hexagonal SnCu$_3$ [P6$_3$/mmc, hexagonal] | rSCAN | DOS near E$_F$ (about ±0.2 eV) 0.247 states/eV per atom
monoclinic PtCo (001) [C2/m, monoclinic], 13.3 Å film | GGA-PBEsol | DOS near E$_F$ (about ±0.2 eV) 1.179 states/eV per atom | electron spin polarization in an energy window around E$_F$ -68.48 % | max. atomic spin moment m$_s$ 1.953 μ_B
FePtNi2 [Pmmm] | GGA-PBE | DOS near E$_F$ (about ±0.2 eV) 1.068 states/eV per atom | mean Fermi velocity ⟨v$_F$⟩ 2.599 10⁵ m/s | electron spin polarization in an energy window around E$_F$ -60.51 % | G$_H$ 75.81 GPa | Young's modulus (Voigt–Reuss–Hill average) 202.0 GPa | max. atomic spin moment m$_s$ 2.906 μ_B
Pt3Hg [Pm-3m], (111) surface, 9.2 Å film | WC | DOS near E$_F$ (about ±0.2 eV) 1.077 states/eV per atom
L10 FeNi (110) [P4/mmm, tetragonal], 10.5 Å film | GGA-PBEsol | DOS near E$_F$ (about ±0.2 eV) 0.868 states/eV per atom | electron spin polarization in an energy window around E$_F$ -61.31 % | max. atomic spin moment m$_s$ 2.922 μ_B
1T-TiSe2 [P-3m1], sheet, 3 layers | DFT-LDA | DOS near E$_F$ (about ±0.2 eV) 0.311 states/eV per atom
rhombohedral AlSb [R$\bar{3}$m, rhombohedral], isolated sheet, 1 layer | optB88-vdW | DOS near E$_F$ (about ±0.2 eV) 0.453 states/eV per atom
orthorhombic VTiO$_4$ (010) [Cmmm, orthorhombic], 6.6 Å film | GGA-PBEsol | DOS near E$_F$ (about ±0.2 eV) 0.253 states/eV per atom | electron spin polarization in an energy window around E$_F$ 99.61 % | max. atomic spin moment m$_s$ 0.972 μ_B
alpha-Fe (001), 7.0 Å film | AM05 | DOS near E$_F$ (about ±0.2 eV) 1.190 states/eV per atom | electron spin polarization in an energy window around E$_F$ -33.94 % | max. atomic spin moment m$_s$ 3.072 μ_B
hexagonal Nb$_2$TaN$_3$ (10$\bar{1}$0) [P$\bar{6}$2m, hexagonal], 4.5 Å film | GGA-PBE | DOS near E$_F$ (about ±0.2 eV) 0.734 states/eV per atom
MnS [Fm-3m], (001) surface, 9.9 Å film | GGA-PBEsol (remark: not the ground state) | DOS near E$_F$ (about ±0.2 eV) 0.661 states/eV per atom | electron spin polarization in an energy window around E$_F$ -12.75 % | max. atomic spin moment m$_s$ 3.975 μ_B
TiAg [P4/nmm], (110) surface, 8.0 Å film | r2SCAN meta-GGA | DOS near E$_F$ (about ±0.2 eV) 1.083 states/eV per atom
tetragonal Al$_2$NiCo (110) [P4/mmm, tetragonal], 8.0 Å film | GGA-PBE | DOS near E$_F$ (about ±0.2 eV) 0.627 states/eV per atom
trigonal Ta$_2$HfC$_3$ [P$\bar{3}$m1, trigonal] | WC | DOS near E$_F$ (about ±0.2 eV) 0.271 states/eV per atom
orthorhombic NiCoGeSi [Pmm2, orthorhombic] | r2SCAN meta-GGA | DOS near E$_F$ (about ±0.2 eV) 0.497 states/eV per atom | mean Fermi velocity ⟨v$_F$⟩ 3.270 10⁵ m/s
CuAl$_2$, (001)-oriented film, about 13 Å thick ({111} on the underlying cubic axes) | DFT-LDA | DOS near E$_F$ (about ±0.2 eV) 0.367 states/eV per atom
cubic CoTe$_2$ (110) [Pa$\bar{3}$, cubic], 6.7 Å film | DFT-LDA | DOS near E$_F$ (about ±0.2 eV) 0.896 states/eV per atom
hexagonal CuAu (11$\bar{2}$0) [P$\bar{6}$m2, hexagonal], 5.7 Å film | PBEsol+D3(BJ) | DOS near E$_F$ (about ±0.2 eV) 0.286 states/eV per atom
trigonal VSe$_2$ [P$\bar{3}$m1, trigonal], isolated sheet, 2 layers | r2SCAN meta-GGA | DOS near E$_F$ (about ±0.2 eV) 0.434 states/eV per atom | electron spin polarization in an energy window around E$_F$ 45.06 % | max. atomic spin moment m$_s$ 1.188 μ_B
rock-salt TiN [Fm-3m], (110) surface, 10.4 Å film | revPBE | DOS near E$_F$ (about ±0.2 eV) 0.482 states/eV per atom
FeAl [Pm-3m], (110) surface, 4.0 Å film | DFT-LDA | DOS near E$_F$ (about ±0.2 eV) 1.085 states/eV per atom | electron spin polarization in an energy window around E$_F$ -56.96 % | max. atomic spin moment m$_s$ 1.868 μ_B
Ca2CuO3 [Immm], (010) surface, 3.8 Å film | revPBE | DOS near E$_F$ (about ±0.2 eV) 0.616 states/eV per atom
orthorhombic RuSrO$_3$ (001), 8.3 Å film | r2SCAN meta-GGA | DOS near E$_F$ (about ±0.2 eV) 0.847 states/eV per atom
monoclinic CoGe (110), 7.1 Å film | RPBE | DOS near E$_F$ (about ±0.2 eV) 0.753 states/eV per atom